gaseous Ru(O2CH)2⁻ (doublet, anion of: bis(formato)ruthenium) was studied in ωB97X-D3(BJ) (remark: a ground state's spin is unsure), where its Hirshfeld charge of the ruthenium atom equals 0.05 e, its Hirshfeld charge on each formato ligand equals -0.52 e, its integrated spin density on the Ru atom (Hirshfeld partitioning) equals 0.97 and its Hirshfeld spin population on each formato ligand equals 0.01.

Within PBE0-D3(BJ)/SMD//B3LYP-D4, the breaking of the Si-O bond in a cluster model of SiO2, SiF3-OSi(OH)3, by H3PO4 with H3O⁺ participation in the aqueous phase (microsolvated by 3 additional H2O, c(preassociated etchant) = 1 mol/L, competing associative path, not the lowest path found) (remark: this method missed its lab check) is found to have an activation free energy at 25 °C (largest rise from the reactants or any earlier minimum) of 48.9 kJ mol⁻¹.

Within rev-vdW-DF2, Ta on Mo's site in free-standing monolayer MoSSe (Janus 2H) is found to have a stable defect charge q (EF = midgap) of -1 e.

Within r2SCAN meta-GGA, a W interstitial (W_i) in InN (indium nitride) is found to have a nearest-neighbour W–N distance, charge state +4 of 1.85 Å.

A N substitutional on O (N_O) in hexagonal lanthanum oxide (charge 0, spin 1/2, on the O site with 6 La at a mean 2.73 Å, about D3d symmetry, nucleus: La with 6 O at 2.35 to 2.73 Å and 1 N at 2.76 Å, 2.76 Å from the atom with the most spin, mean of 6 alike) was studied in HSE06 hybrid DFT, where its spin-up minus spin-down electron count in the atom's Voronoi cell equals 0.006 electrons, its p-projected spin magnetization within the atom's PAW sphere equals 0.003 electrons and its f-orbital spin population in the atom's PAW sphere equals 0.002 electrons.

Within r2SCAN+rVV10//rev-vdW-DF2, the conversion of adsorbed CH2CHCCH and adsorbed oxygen into adsorbed CHCHCCH and adsorbed OH on Rh(211) (remark: the same calculation in rev-vdW-DF2 missed its lab check; the slab's lower magnetic state isn't used) is found to have an activation barrier from reactants adsorbed at infinite separation of 1.27 eV.

Within ωB97M-V/SMD//B3LYP-D4, the aqueous cleavage of the Si-O bond of Si(CH3)-O at a corner of the cage Si4O6, whose other corners bear H (a cluster model of a low-k organosilicate) by H3PO4 (with 3 extra explicit water molecules and 1 M etchant, via an associative route) (remark: this method missed its lab check) is found to have a ΔE_elec of the reactant complex vs. separated reactants of -33.6 kJ mol⁻¹, an electronic energy of TS1 (Si–O bond formation and H transfer) relative to the separated reactants of 4.3 kJ mol⁻¹, an electronic energy ΔE of the addition intermediate referenced to the free reactants of -4.4 kJ mol⁻¹, an electronic energy of transition state 2, where the silicon–oxygen bond breaks and 2 hydrogen transfers occur, relative to infinitely separated reactants of 9.4 kJ mol⁻¹ and an E_elec(PC) rel. to isolated reactants of -106.4 kJ mol⁻¹.

The reaction OH(surface) + 1/2 Cl2(g) → Cl(surface) + 1/2 O2(g) + 1/2 H2(g) on hydroxylated m-HfO2(-111) [2.3 terminal + 2.3 bridging OH nm⁻², 3.1 OH nm⁻² → Cl] (periodic surface cell, 1.31 nm² in area) was studied in RPBE//r2SCAN+rVV10 (remark: not checked against measurements), where its cumulative average reaction energy up to this coverage, starting from zero equals 1.19 eV.

Ga on Zr's site next to N on O's site in monoclinic ZrO2 [P21/c] (charge +2, at a 3-fold site of O, C1 symmetry) was studied in HSE06 at r2SCAN's lattice, where its average distance between the defect N atom and 2 neighboring O atoms equals 1.411 Å.

An O atom (neighbours Zn at 1.85 Å (which has 3 O), Zn at 1.90 Å (4 O), Zn at 1.94 Å (4 O); 2.81 Å from the defect) at an O vacancy (charge 0; the missing O was bonded to 1 In, 1 Ga and 1 Zn; nearest metals Ga at 1.7 Å, In at 1.8 Å, Zn at 2.5 Å, Zn at 3.3 Å and Zn at 3.5 Å) in amorphous In-Ga-Zn oxide (In:Ga:Zn = 1:3:6) (1 eV broadening, energy scale calibrated to ZnO's measured peak) was studied in r2SCAN with a full core hole (remark: not checked against measurements; a learned potential made the glass), where its O K-edge XAS peak cross-section (1st of 3 peaks) equals 0.88 Mb, its peak absorption cross section at the oxygen K edge (2nd peak out of 3) equals 0.47 Mb and its oxygen K-edge X-ray absorption cross section at peak 3 of 3 equals 0.40 Mb.

An O atom (of a hydroxyl; neighbours Ga at 1.91 Å (which has 5 O), In at 2.18 Å (5 O); H at 0.973 Å; 0.97 Å from the defect) at interstitial H (charge -1; as a hydroxyl; nearest metals Ga at 2.4 Å, In at 2.8 Å, In at 2.8 Å, Ga at 2.9 Å and Zn at 2.9 Å) in amorphous InGaZnO4 of low density (5.53 g/cm³) was studied in r2SCAN ΔSCF (remark: a learned potential made the glass; it may ionize in a larger cell; metals trap two of the electrons, and in HSE06 such forms are almost never as stable as charge +1; includes a lasting rearrangement of the glass; without the cell's charged background, about 0.2 eV higher per unit of positive charge), where its O 1s XPS binding energy shift vs. the mean over O atoms in the defect-free film equals 0.87 eV.

the aqueous cleavage of the Si-O bond of Si(OH)2F-OSiH3 (a cluster model of SiO2) by water (3 further explicit waters, in pure water, associative path) was studied in LC-ωPBE-D3(BJ)/SMD//B3LYP-D4 (remark: this method missed its lab check; the change with temperature is unreliable), where its base-10 logarithm of the per-bond Eyring rate (s⁻¹) in neat water at 80 °C equals 3.3 and its base-10 logarithm of the per-bond Eyring rate (s⁻¹) in neat water at 160 °C equals 3.5.

Within PBEsol + Boltzmann transport with electron-phonon scattering, B2 NiAl [Pm-3m] (remark: the same calculation in r2SCAN missed its lab check) is found to have a resistivity due to electron-phonon scattering at 295 K of 5.34 μΩ cm and a phonon-limited electron mean free path at 295 K, calculated as ρλ divided by the phonon-limited resistivity of 13.6 nm.

Within optB88-vdW//rev-vdW-DF2, the reaction SiCl2N(C(CH3)(NCH3))(CH3)* → SiClN(C(CH3)(NCH3))(CH3)* + Cl* on Sc/Si-terminated ScSi(010) (axes c < a < b) (remark: not checked against measurements; the program warned about an electronic state) is found to have a reaction energy with each species adsorbed separately of -1.14 eV.

The initial uptake of tetraisopropoxohafnium after the inhibitor acetylacetone (enol) (100 Pa; a layer with a one-molecule gap in each cell wherever it stays) on bare W(110) versus amorphous SiO2 with 4.1 OH per nm² (precursor at 10 Pa) was studied in transition-state theory on rev-vdW-DF2//r2SCAN+rVV10 (no better than guessing on published processes) (remark: this method missed its lab check on sticking probabilities; first steps on ideal surfaces, not a film's selectivity; one patch of a glass that a learned potential made; the limits are for a further step that takes 1 s or no time; the slab has a lower form; this approach missed its lab check on selectivity; uptake on W(110) is rough), where its lower limit of log10 r_uptake(W(110)) − log10 r_uptake(SiO2) at 150 °C equals -10.1, its lower limit of log10 r_uptake(W(110)) − log10 r_uptake(SiO2) at 250 °C equals -12.5, its lower limit of log10 r_uptake(W(110)) − log10 r_uptake(SiO2) at 350 °C equals -13.9, its log10(uptake rate on W(110) / uptake rate on SiO2) at 150 °C, upper limit equals -0.4, its log10(uptake rate on W(110) / uptake rate on SiO2) at 250 °C, upper limit equals -2.0 and its log10(uptake rate on W(110) / uptake rate on SiO2) at 350 °C, upper limit equals -3.1.

Within r2SCAN meta-GGA, a Cl–N defect pair (Cl_S–N_S) in 2H-tungsten disulfide (2H polytype, at the measured lattice, charge 0, C3v symmetry, local vibrational mode: the 2nd highest of 3) is found to have a harmonic ¹⁴N → ¹⁵N isotope shift for the defect N atom of -17.8 cm-1 and an isotope shift of the harmonic wavenumber (³⁷Cl in place of ³⁵Cl at a nearby Cl) of -0.6 cm-1.

Within PW6B95-D3(BJ)//ωB97X-D3(BJ), the gas-phase reaction RuCp2 + SiH(NH2)3 → RuHCp + Si(NH2)3(cyclo[CHCHCHCHCH]) (second reactant: a molecular model of a hydride on nitride; surface modeled: silicon nitride) (remark: not checked against measurements) is found to have a H(products) − H(reactants) at 298 K of 349.8 kJ mol⁻¹.

Within DD-PBE0, self-trapped holes (a peroxide at charge +2) in amorphous Ga-Zn oxide (Ga:Zn = 1:1) (on atoms within a few Å of an O site at the top of the valence band, originally bonded to Zn at 1.86 Å, Ga at 1.97 Å, Zn at 2.01 Å, Zn at 2.01 Å) (remark: a learned potential made the glass; not checked against measurements, and a related check on crystals missed; one site in one model) is found to have an E_CBM - E(+2/0) of 2.33 eV and an E(+2/0) - E_VBM of 1.49 eV.

Within optB88-vdW//PBE0-D3(BJ), the gas-phase reaction Al(acac)I2 → Al(CH3)I2 + CH3C(O)CHCO (acac: acetylacetonate) (remark: the same calculation in ωB97M-V missed its lab check on main-group barriers; the saddle lies below the separated products; a bond opens before this saddle, over an unknown barrier) is found to have an activation enthalpy at 298 K (one step) of 258.0 kJ mol⁻¹.

Within scalar-relativistic PBE0, an isolated pair of neutral Be and Ne atoms (lowest electronic state found, relative to the separate atoms) (remark: not checked against measurements) is found to have an interaction energy ΔE_int at 0.05 Å of 8352.3 eV, an interaction energy ΔE_int at 0.07 Å of 5365.5 eV, an interaction energy ΔE_int at 0.1 Å of 3235.2 eV, an interaction energy ΔE_int at 0.125 Å of 2289.4 eV, an interaction energy ΔE_int at 0.15 Å of 1687.2 eV and an interaction energy ΔE_int at 0.2 Å of 995.2 eV.

Within ωB97M-V//ωB97X-D3(BJ), the dissociation of gas-phase GeCl4⁺ into GeCl3⁺ and Cl (remark: not checked against measurements) is found to have a dissociation energy at 0 K of 0.92 eV.

Within RPBE, Mo at the Σ7 (0001) twist boundary in hexagonal close-packed Ru (one segregated atom for every 1.33 nm² of boundary) (remark: the same calculation in r2SCAN missed its lab check) is found to have a segregation energy at the preferred site with respect to the substitutional position in bulk Ru (negative = exothermic) of -0.12 eV.

the gas-phase reaction [GaCl2(OAc)]2 → 2 GaCl2(OAc) was studied in PBE0-D3(BJ) (remark: not checked against measurements), where its ΔH_diss(298 K) equals 105.8 kJ mol⁻¹ and its entropy change of the reaction at 298 K and 1 bar equals 220 J/(mol K).

Within r2SCAN+rVV10 on rescaled r2SCAN geometries, S trapped at a vacancy in cubic Mo (molybdenum) [Im-3m] (S neighboring 13 Mo, incl. vacancy formation, μ_S from S2(g)) (remark: not checked against measurements) is found to have a solution energy without ZPE correction of 0.59 eV and a solution energy including r2SCAN zero-point energy of 0.60 eV.

the reaction Ti(NH3)CpCl2* → Ti(HCl)(NH2)CpCl* on N/Ti-terminated TiN(100) was studied in RPBE//rev-vdW-DF2 (remark: only an estimate, as no saddle converged), where its reaction barrier measured from the adsorbed reactant equals 2.52 eV.

the gas-phase dissociative ionization e⁻ + mmp → CH3OCH2C(O)CH3 + CH3⁺ + 2 e⁻ (parent molecule: 1-methoxy-2-methyl-2-propoxyl radical) was studied in PBE0-D3(BJ)//ωB97X-D3(BJ) (remark: not checked against measurements), where its thermodynamic threshold energy at 0 K equals 10.32 eV.

Within scalar-relativistic ωB97M-V, the Na + Ta system (two neutral atoms in free space) (energies in the center-of-mass system, classical scattering by the repulsive branch of the lowest state identified) (remark: not checked against measurements) is found to have a momentum-transport cross section for collisions at 100 eV of 3.61 Å², a momentum-transport cross section for collisions at 300 eV of 2.08 Å², a momentum-transport cross section for collisions at 1000 eV of 1.08 Å² and a momentum-transport cross section for collisions at 3000 eV of 0.541 Å².

Within scalar-relativistic r2SCAN, the Mg + Cs system (two neutral atoms in free space) (lowest-energy state found, μ > 0 for Cs(δ+) polarity) is found to have a dipole moment function μ(R) at R = 0.5 Å of -0.08 D, a dipole moment function μ(R) at R = 0.6 Å of 3.54 D, a dipole moment function μ(R) at R = 0.7 Å of 3.70 D, a dipole moment function μ(R) at R = 0.8 Å of 4.70 D, a dipole moment function μ(R) at R = 0.9 Å of 4.45 D and a dipole moment function μ(R) at R = 1 Å of 5.32 D.

Within r2SCAN+rVV10, interstitial C at the coincidence interface of B20 CoSi(001) with two sheets of graphene (most stable interstitial site, one solute atom per 0.77 nm², matched at 4:15 surface cells, rotated by 15°, graphene strained by 0.8% and -3%) (remark: not checked against measurements; an idealized interface, with no sites tried inside the graphene; may not be fully relaxed; the host has moments that may be an artifact; the interface was relaxed in a higher electronic state) is found to have an E_seg relative to a bulk CoSi interstitial site (negative = bound) of -2.62 eV.

gaseous InMe3(SMe2) was studied in PBE0-D3(BJ), where its d(In-C), centre to ligand equals 2.178 Å, its d(In-S), centre to ligand equals 2.789 Å, its IAO net atomic charge on the central indium atom equals 0.85 e and its q_Bader(In), central atom equals 1.24 e.

Within r2SCAN+rVV10, AlMe2Cl adsorbed on 4H-SiC(0001), with one H on each top Si atom (coverage 1.02 per nm², intact) (remark: not checked against measurements) is found to have an adsorption energy with respect to 1/2 (AlMe2Cl)2(g) of 0.34 eV.

Zr at the coincidence interface of Cu(111) with two sheets of graphene (solute density one per 0.66 nm², 12:13 coincidence cell, 16.1° rotation, graphene strained by -1.5% and -1.5%) was studied in r2SCAN+rVV10 (remark: not checked against measurements; an idealized interface, with no sites tried inside the graphene), where its segregation energy at the preferred site with respect to the substitutional position in bulk Cu (negative = exothermic) equals -1.14 eV.